Calculated properties

Crystal & System & Theory & Remark & Quadrupole coupling C_Q of ¹⁷O [MHz] & Field-gradient asymmetry η \\
\hline
low-density non-crystalline InGaZnO4 (mass density 5.24 g/cm³) & O atom (bonded to 2 Ga and 1 Zn; 2.71 Å from the defect) at an O vacancy holding one H (charge +1; as H on metal; the missing O was bonded to 2 In and 1 Zn; nearest metals In at 2.0 Å, In at 2.1 Å, Zn at 2.2 Å, Zn at 3.1 Å and Ga at 3.2 Å) & r2SCAN & such values missed their lab check; a learned potential made the glass & 3.91 & 0.47 \\